Formula & Space group & Case & Method & Remark & Result \\
\hline
Zr3N2O3 & Cmc21 & +2% biaxial strain in the (100) plane & GGA-PBEsol & - & E(ε) − E(0) 9.188 meV per atom; avg. in-plane stress (+ = tension) 5.242 GPa \\
SnGe & P63mc & - & PW91 & doubtful: it includes the strain energy of another functional's geometry & ΔE relative to Pmma -13.52 meV per atom \\
CuAu-ordered Ga$_{0.5}$Al$_{0.5}$As & - & +2% axial strain in the [001] direction & LDA & doubtful & static dielectric constant ε$_{0}$ 13.5 \\
ordered TiSeS$_{0.5}$Te$_{0.5}$ & P3m1 & - & PBE+D3(BJ) & - & D(E$_{F}$) 0.517 states/eV per atom \\